Computed values

Cu2Zn (C2/m) by PBE → shortest interatomic distance 2.585 angstrom
clinosafflorite (CoAs2) by PBEsol → shortest interatomic distance 2.293 angstrom
Ti3CN2 (C2/m) by r2SCAN → shortest interatomic distance 2.103 angstrom
TaAsP (C2/m) by PBEsol → shortest interatomic distance 2.388 angstrom
ScInO3 (C2/m) by PBE → shortest interatomic distance 2.013 angstrom
Cr2TiS4 (C2/m) by PBEsol → shortest interatomic distance 2.324 angstrom
SnPtTe4 (C2/m) by PBEsol → shortest interatomic distance 2.713 angstrom
NaScSi2O6 (C2/c) by PBEsol → shortest interatomic distance 1.604 angstrom
PbSbS2Br (C2/m) by r2SCAN → shortest interatomic distance 2.499 angstrom
monoclinic ZrO2 (P21/c) by r2SCAN → shortest interatomic distance 2.056 angstrom
TiMo5 (P2/m) by PBE → shortest interatomic distance 2.691 angstrom
alpha-TiO by PBEsol → shortest interatomic distance 1.973 angstrom
Ru2CSi (P21) by PBEsol → shortest interatomic distance 2.019 angstrom
ScBN2 (C2/m) by PBE → shortest interatomic distance 1.421 angstrom
rutile GeO2 (001) surface (P42/mnm), 7.3 Å film by PBE (remark: doubtful) → shortest interatomic distance 1.807 angstrom
ScAlGaN3 (C2/c) by PBE → shortest interatomic distance 2.051 angstrom